Relaxed structures from a DFT study of W(CO)6 adsorbed on fluorinated rutile TiO2(110), with 5.2 terminal F and 5.2 bridging F per nm²

They can include metastable forms and reference structures, such as a clean host or a free molecule. Learned potentials proposed many of the starting structures, and made any amorphous part.

A slab (C6F12H12O78Ti36W), relaxed in r2SCAN+rVV10 with the first 54 atoms held:
145
Lattice="10.9719 0 0 3.3121 10.4601 0 0 0 32" pbc="T T F"
H 0.694 0.504 5
H 3.074 2.247 5
H 5.455 3.991 5
H 7.835 5.734 5
H 10.216 7.477 5
H 12.597 9.221 5
H 6.2 1.511 5.433
O 2.484 1.582 5.391
O 4.865 3.325 5.391
H 8.581 3.255 5.433
H 10.962 4.998 5.433
O 7.245 5.068 5.391
H 2.371 6.741 5.433
O 9.626 6.812 5.391
H 4.751 8.485 5.433
O 12.007 8.555 5.391
H 7.132 10.228 5.433
O 3.415 10.299 5.391
O 6.676 0.872 6.001
O 9.057 2.615 6.001
O 11.438 4.358 6.001
O 2.846 6.102 6.001
O 5.227 7.845 6.001
O 7.608 9.588 6.001
Ti 0 0 7.27
Ti 5.486 0 7.27
O 9.032 0.152 7.27
O 4.321 1.591 7.27
Ti 2.381 1.743 7.27
Ti 7.867 1.743 7.27
O 11.413 1.895 7.27
O 6.701 3.335 7.27
Ti 4.761 3.487 7.27
Ti 10.247 3.487 7.27
O 2.821 3.639 7.27
O 9.082 5.078 7.27
Ti 1.656 5.23 7.27
Ti 7.142 5.23 7.27
O 5.202 5.382 7.27
O 11.463 6.821 7.27
Ti 4.037 6.973 7.27
Ti 9.523 6.973 7.27
O 7.583 7.125 7.27
O 2.871 8.565 7.27
Ti 6.417 8.717 7.27
Ti 11.903 8.717 7.27
O 9.963 8.869 7.27
O 5.252 10.308 7.27
O 6.676 0.872 8.538
O 9.057 2.615 8.538
O 11.438 4.358 8.538
O 2.846 6.102 8.538
O 5.227 7.845 8.538
O 7.608 9.588 8.538
O 2.404 1.734 9.281
O 4.784 3.478 9.283
O 7.166 5.222 9.282
O 9.546 6.964 9.283
O 11.928 8.709 9.282
O 3.337 10.452 9.28
O 8.62 0.723 10.532
Ti 6.679 0.854 10.496
O 4.76 0.999 10.541
O 11.001 2.466 10.53
Ti 9.061 2.598 10.497
O 7.141 2.742 10.545
O 2.409 4.21 10.532
Ti 11.44 4.341 10.497
O 9.522 4.485 10.543
O 4.79 5.952 10.529
Ti 2.85 6.085 10.496
O 11.903 6.229 10.544
O 7.17 7.696 10.533
Ti 5.229 7.827 10.495
O 3.311 7.972 10.542
O 9.552 9.44 10.529
Ti 7.612 9.571 10.495
O 5.692 9.715 10.545
Ti 1.164 0.829 10.56
Ti 3.549 2.576 10.571
Ti 5.926 4.316 10.578
Ti 8.304 6.059 10.57
Ti 10.684 7.8 10.577
Ti 13.06 9.542 10.572
O 2.398 1.735 11.821
O 4.778 3.477 11.823
O 7.157 5.22 11.822
O 9.54 6.965 11.823
O 11.921 8.707 11.823
O 3.329 10.452 11.82
O 6.691 0.853 12.522
O 9.078 2.602 12.522
O 11.454 4.342 12.522
O 2.87 6.089 12.522
O 5.241 7.823 12.518
O 7.635 9.575 12.518
Ti 7.933 1.662 13.703
Ti 10.317 3.401 13.726
Ti 1.722 5.149 13.703
Ti 4.102 6.891 13.724
Ti 6.488 8.63 13.693
Ti 8.865 10.38 13.724
O 9.03 0.163 13.77
O 4.36 1.55 13.803
O 11.412 1.91 13.77
O 6.737 3.294 13.802
O 2.824 3.653 13.772
O 9.121 5.038 13.806
O 5.2 5.393 13.784
O 11.502 6.783 13.803
O 7.585 7.135 13.769
O 2.911 8.524 13.803
O 9.966 8.883 13.784
O 5.291 10.267 13.793
Ti 2.442 1.672 13.876
Ti 4.818 3.42 13.91
Ti 7.202 5.158 13.902
Ti 9.582 6.902 13.903
Ti 11.96 8.65 13.91
Ti 3.372 10.387 13.874
F 6.7 0.856 15.021
F 9.072 2.594 15.019
F 11.464 4.345 15.019
F 2.865 6.082 15.022
F 5.261 7.831 15.015
F 7.622 9.559 15.015
F 10.959 0.036 15.635
F 2.366 1.772 15.638
F 4.75 3.502 15.663
F 7.134 5.256 15.655
F 9.513 6.999 15.656
F 11.905 8.743 15.663
O 11.025 2.433 17.375
O 4.278 0.557 17.521
O 3.826 8.282 17.494
C 0.607 1.659 18.005
C 3.297 0.463 18.1
C 4.211 9.183 18.08
W 1.575 0.302 19.208
C 10.852 0.159 20.349
C 2.231 1.853 20.373
C 5.835 9.428 20.439
O 9.909 0.081 20.988
O 2.595 2.717 21.025
O 6.36 8.685 21.13

A slab (C6F12H12O78Ti36W), relaxed in r2SCAN+rVV10 with the first 54 atoms held:
145
Lattice="10.9719 0 0 3.3121 10.4601 0 0 0 32" pbc="T T F"
H 0.694 0.504 5
H 3.074 2.247 5
H 5.455 3.991 5
H 7.835 5.734 5
H 10.216 7.477 5
H 12.597 9.221 5
H 6.2 1.511 5.433
O 2.484 1.582 5.391
O 4.865 3.325 5.391
H 8.581 3.255 5.433
H 10.962 4.998 5.433
O 7.245 5.068 5.391
H 2.371 6.741 5.433
O 9.626 6.812 5.391
H 4.751 8.485 5.433
O 12.007 8.555 5.391
H 7.132 10.228 5.433
O 3.415 10.299 5.391
O 6.676 0.872 6.001
O 9.057 2.615 6.001
O 11.438 4.358 6.001
O 2.846 6.102 6.001
O 5.227 7.845 6.001
O 7.608 9.588 6.001
Ti 0 0 7.27
Ti 5.486 0 7.27
O 9.032 0.152 7.27
O 4.321 1.591 7.27
Ti 2.381 1.743 7.27
Ti 7.867 1.743 7.27
O 11.413 1.895 7.27
O 6.701 3.335 7.27
Ti 4.761 3.487 7.27
Ti 10.247 3.487 7.27
O 2.821 3.639 7.27
O 9.082 5.078 7.27
Ti 1.656 5.23 7.27
Ti 7.142 5.23 7.27
O 5.202 5.382 7.27
O 11.463 6.821 7.27
Ti 4.037 6.973 7.27
Ti 9.523 6.973 7.27
O 7.583 7.125 7.27
O 2.871 8.565 7.27
Ti 6.417 8.717 7.27
Ti 11.903 8.717 7.27
O 9.963 8.869 7.27
O 5.252 10.308 7.27
O 6.676 0.872 8.538
O 9.057 2.615 8.538
O 11.438 4.358 8.538
O 2.846 6.102 8.538
O 5.227 7.845 8.538
O 7.608 9.588 8.538
O 2.405 1.735 9.282
O 4.785 3.478 9.282
O 7.166 5.221 9.282
O 9.547 6.965 9.281
O 11.928 8.709 9.28
O 3.335 10.451 9.282
O 8.619 0.723 10.531
Ti 6.679 0.853 10.497
O 4.76 0.999 10.545
O 10.999 2.466 10.532
Ti 9.058 2.596 10.497
O 7.14 2.743 10.543
O 2.408 4.21 10.53
Ti 11.44 4.339 10.496
O 9.521 4.486 10.545
O 4.789 5.953 10.533
Ti 2.847 6.082 10.495
O 11.901 6.229 10.542
O 7.17 7.697 10.529
Ti 5.231 7.826 10.495
O 3.311 7.973 10.545
O 9.551 9.441 10.533
Ti 7.609 9.569 10.496
O 5.691 9.716 10.541
Ti 1.164 0.831 10.575
Ti 3.541 2.571 10.575
Ti 5.919 4.314 10.573
Ti 8.299 6.055 10.575
Ti 10.676 7.797 10.574
Ti 13.065 9.544 10.558
O 2.393 1.738 11.823
O 4.774 3.481 11.823
O 7.156 5.225 11.824
O 9.536 6.969 11.823
O 11.917 8.712 11.82
O 3.327 10.456 11.822
O 6.693 0.865 12.523
O 9.068 2.604 12.523
O 11.456 4.349 12.523
O 2.856 6.084 12.519
O 5.25 7.837 12.518
O 7.619 9.575 12.522
Ti 5.452 0.055 13.703
Ti 7.83 1.802 13.727
Ti 10.214 3.541 13.704
Ti 12.591 5.286 13.725
Ti 4.002 7.029 13.691
Ti 6.383 8.773 13.724
O 9.028 0.171 13.801
O 4.352 1.556 13.776
O 11.408 1.913 13.802
O 6.736 3.299 13.78
O 2.816 3.655 13.811
O 9.117 5.046 13.777
O 5.198 5.399 13.798
O 11.496 6.784 13.774
O 7.58 7.143 13.81
O 2.907 8.53 13.762
O 9.958 8.886 13.797
O 5.288 10.272 13.777
Ti 10.945 0.046 13.882
Ti 2.357 1.787 13.91
Ti 4.733 3.532 13.903
Ti 7.115 5.276 13.904
Ti 9.497 7.014 13.91
Ti 11.875 8.765 13.871
F 6.681 0.863 15.02
F 9.072 2.615 15.021
F 11.447 4.35 15.022
F 2.869 6.102 15.015
F 5.231 7.83 15.014
F 7.623 9.585 15.021
F 11.947 8.668 15.633
F 3.357 10.408 15.643
F 2.415 1.694 15.663
F 4.803 3.445 15.657
F 7.181 5.187 15.657
F 9.571 6.939 15.663
O 8.662 0.622 17.331
O 12.37 6.45 17.502
O 5.179 9.14 17.606
C 12.493 10.301 17.983
C 12.743 7.355 18.089
C 4.184 9.066 18.16
W 13.402 8.938 19.223
C 11.668 8.824 20.307
C 10.729 0.027 20.4
C 3.324 7.601 20.491
O 10.701 8.762 20.912
O 11.084 0.888 21.061
O 3.819 6.857 21.201

A slab (C6F12H12O78Ti36W), relaxed in r2SCAN+rVV10 with the first 54 atoms held:
145
Lattice="10.9719 0 0 3.3121 10.4601 0 0 0 32" pbc="T T F"
H 0.694 0.504 5
H 3.074 2.247 5
H 5.455 3.991 5
H 7.835 5.734 5
H 10.216 7.477 5
H 12.597 9.221 5
H 6.2 1.511 5.433
O 2.484 1.582 5.391
O 4.865 3.325 5.391
H 8.581 3.255 5.433
H 10.962 4.998 5.433
O 7.245 5.068 5.391
H 2.371 6.741 5.433
O 9.626 6.812 5.391
H 4.751 8.485 5.433
O 12.007 8.555 5.391
H 7.132 10.228 5.433
O 3.415 10.299 5.391
O 6.676 0.872 6.001
O 9.057 2.615 6.001
O 11.438 4.358 6.001
O 2.846 6.102 6.001
O 5.227 7.845 6.001
O 7.608 9.588 6.001
Ti 0 0 7.27
Ti 5.486 0 7.27
O 9.032 0.152 7.27
O 4.321 1.591 7.27
Ti 2.381 1.743 7.27
Ti 7.867 1.743 7.27
O 11.413 1.895 7.27
O 6.701 3.335 7.27
Ti 4.761 3.487 7.27
Ti 10.247 3.487 7.27
O 2.821 3.639 7.27
O 9.082 5.078 7.27
Ti 1.656 5.23 7.27
Ti 7.142 5.23 7.27
O 5.202 5.382 7.27
O 11.463 6.821 7.27
Ti 4.037 6.973 7.27
Ti 9.523 6.973 7.27
O 7.583 7.125 7.27
O 2.871 8.565 7.27
Ti 6.417 8.717 7.27
Ti 11.903 8.717 7.27
O 9.963 8.869 7.27
O 5.252 10.308 7.27
O 6.676 0.872 8.538
O 9.057 2.615 8.538
O 11.438 4.358 8.538
O 2.846 6.102 8.538
O 5.227 7.845 8.538
O 7.608 9.588 8.538
O 2.405 1.735 9.281
O 4.786 3.479 9.28
O 7.164 5.221 9.282
O 9.546 6.965 9.282
O 11.927 8.708 9.282
O 3.335 10.451 9.282
O 8.619 0.724 10.533
Ti 6.678 0.853 10.495
O 4.759 0.999 10.541
O 11 2.467 10.529
Ti 9.062 2.597 10.495
O 7.141 2.743 10.545
O 2.409 4.211 10.533
Ti 11.44 4.34 10.496
O 9.521 4.486 10.541
O 4.789 5.954 10.531
Ti 2.85 6.084 10.496
O 11.902 6.229 10.545
O 7.169 7.697 10.532
Ti 5.229 7.827 10.497
O 3.311 7.973 10.543
O 9.55 9.44 10.53
Ti 7.612 9.571 10.496
O 5.692 9.716 10.545
Ti 1.159 0.826 10.575
Ti 3.536 2.568 10.573
Ti 5.925 4.316 10.558
Ti 8.308 6.062 10.575
Ti 10.685 7.802 10.575
Ti 13.063 9.545 10.573
O 2.394 1.739 11.822
O 4.775 3.482 11.819
O 7.157 5.226 11.822
O 9.535 6.968 11.823
O 11.916 8.711 11.823
O 3.326 10.455 11.823
O 6.686 0.854 12.519
O 9.08 2.607 12.518
O 11.449 4.345 12.522
O 2.863 6.095 12.523
O 5.238 7.834 12.523
O 7.626 9.579 12.523
Ti 5.449 0.057 13.725
Ti 7.832 1.799 13.691
Ti 10.213 3.543 13.724
Ti 12.595 5.284 13.703
Ti 4.001 7.031 13.726
Ti 6.384 8.771 13.704
O 9.028 0.169 13.797
O 4.354 1.554 13.775
O 11.41 1.914 13.81
O 6.736 3.3 13.762
O 2.815 3.657 13.796
O 9.118 5.042 13.777
O 5.198 5.402 13.8
O 11.494 6.787 13.776
O 7.578 7.143 13.802
O 2.906 8.53 13.78
O 9.958 8.885 13.811
O 5.288 10.276 13.778
Ti 10.946 0.046 13.904
Ti 2.355 1.785 13.909
Ti 4.733 3.536 13.87
Ti 7.116 5.275 13.883
Ti 9.5 7.017 13.909
Ti 11.876 8.762 13.903
F 6.7 0.872 15.015
F 9.061 2.6 15.014
F 11.453 4.355 15.021
F 2.852 6.093 15.02
F 5.242 7.845 15.021
F 7.617 9.58 15.022
F 4.804 3.441 15.633
F 7.185 5.178 15.645
F 2.427 1.711 15.663
F 9.557 6.924 15.663
F 11.946 8.675 15.656
F 3.35 10.417 15.657
O 4.831 5.846 17.348
O 5.195 1.21 17.483
O 8.993 3.884 17.612
C 5.343 5.058 17.996
C 5.573 2.109 18.076
C 7.997 3.808 18.164
W 6.242 3.677 19.224
C 4.509 3.561 20.31
C 6.891 5.207 20.422
C 7.128 2.318 20.474
O 3.543 3.498 20.916
O 7.251 6.056 21.096
O 7.62 1.56 21.173

A slab (C6F12H12O78Ti36W), relaxed in r2SCAN+rVV10 with the first 54 atoms held:
145
Lattice="10.9719 0 0 3.3121 10.4601 0 0 0 32" pbc="T T F"
H 0.694 0.504 5
H 3.074 2.247 5
H 5.455 3.991 5
H 7.835 5.734 5
H 10.216 7.477 5
H 12.597 9.221 5
H 6.2 1.511 5.433
O 2.484 1.582 5.391
O 4.865 3.325 5.391
H 8.581 3.255 5.433
H 10.962 4.998 5.433
O 7.245 5.068 5.391
H 2.371 6.741 5.433
O 9.626 6.812 5.391
H 4.751 8.485 5.433
O 12.007 8.555 5.391
H 7.132 10.228 5.433
O 3.415 10.299 5.391
O 6.676 0.872 6.001
O 9.057 2.615 6.001
O 11.438 4.358 6.001
O 2.846 6.102 6.001
O 5.227 7.845 6.001
O 7.608 9.588 6.001
Ti 0 0 7.27
Ti 5.486 0 7.27
O 9.032 0.152 7.27
O 4.321 1.591 7.27
Ti 2.381 1.743 7.27
Ti 7.867 1.743 7.27
O 11.413 1.895 7.27
O 6.701 3.335 7.27
Ti 4.761 3.487 7.27
Ti 10.247 3.487 7.27
O 2.821 3.639 7.27
O 9.082 5.078 7.27
Ti 1.656 5.23 7.27
Ti 7.142 5.23 7.27
O 5.202 5.382 7.27
O 11.463 6.821 7.27
Ti 4.037 6.973 7.27
Ti 9.523 6.973 7.27
O 7.583 7.125 7.27
O 2.871 8.565 7.27
Ti 6.417 8.717 7.27
Ti 11.903 8.717 7.27
O 9.963 8.869 7.27
O 5.252 10.308 7.27
O 6.676 0.872 8.538
O 9.057 2.615 8.538
O 11.438 4.358 8.538
O 2.846 6.102 8.538
O 5.227 7.845 8.538
O 7.608 9.588 8.538
O 2.403 1.734 9.281
O 4.785 3.479 9.281
O 7.167 5.222 9.281
O 9.547 6.965 9.283
O 11.926 8.708 9.284
O 3.335 10.451 9.282
O 8.619 0.723 10.531
Ti 6.679 0.854 10.497
O 4.76 0.999 10.542
O 11 2.466 10.531
Ti 9.06 2.599 10.493
O 7.14 2.741 10.544
O 2.409 4.21 10.529
Ti 11.442 4.341 10.497
O 9.522 4.486 10.544
O 4.789 5.953 10.531
Ti 2.849 6.085 10.497
O 11.902 6.229 10.543
O 7.17 7.697 10.531
Ti 5.23 7.829 10.493
O 3.31 7.971 10.544
O 9.551 9.439 10.529
Ti 7.612 9.572 10.497
O 5.692 9.716 10.544
Ti 1.161 0.828 10.571
Ti 3.541 2.57 10.573
Ti 5.92 4.313 10.574
Ti 8.302 6.057 10.569
Ti 10.685 7.802 10.572
Ti 13.064 9.545 10.576
O 2.397 1.736 11.822
O 4.776 3.477 11.822
O 7.159 5.222 11.82
O 9.541 6.967 11.827
O 11.918 8.707 11.828
O 3.327 10.45 11.822
O 6.692 0.849 12.521
O 9.076 2.598 12.515
O 11.463 4.346 12.522
O 2.86 6.082 12.522
O 5.245 7.83 12.515
O 7.634 9.575 12.522
Ti 7.931 1.663 13.704
Ti 10.315 3.403 13.703
Ti 1.724 5.146 13.726
Ti 4.104 6.89 13.704
Ti 6.484 8.634 13.702
Ti 8.864 10.379 13.727
O 9.03 0.163 13.78
O 4.358 1.551 13.804
O 11.411 1.905 13.773
O 6.74 3.295 13.795
O 2.821 3.651 13.782
O 9.122 5.038 13.796
O 5.204 5.394 13.772
O 11.5 6.781 13.814
O 7.583 7.139 13.772
O 2.907 8.523 13.802
O 9.963 8.883 13.793
O 5.288 10.267 13.796
Ti 2.438 1.671 13.901
Ti 4.82 3.417 13.903
Ti 7.199 5.161 13.896
Ti 9.581 6.9 13.891
Ti 11.962 8.649 13.905
Ti 3.369 10.39 13.901
F 6.7 0.874 15.014
F 9.078 2.6 15.014
F 11.452 4.327 15.017
F 2.884 6.083 15.015
F 5.248 7.828 15.014
F 7.611 9.571 15.017
F 10.965 0.019 15.655
F 2.369 1.762 15.654
F 4.76 3.511 15.655
F 7.139 5.254 15.65
F 9.5 6.986 15.657
F 11.9 8.739 15.666
O 12.082 6.058 17.2
O 9.392 9.732 17.242
C 11.445 6.604 17.976
C 9.728 8.948 18.002
O 7.814 5.735 18.581
C 8.706 6.387 18.867
W 10.311 7.559 19.386
C 11.922 8.731 19.869
O 12.821 9.385 20.129
C 10.888 6.165 20.774
C 9.17 8.507 20.8
O 11.209 5.387 21.547
O 8.533 9.035 21.588
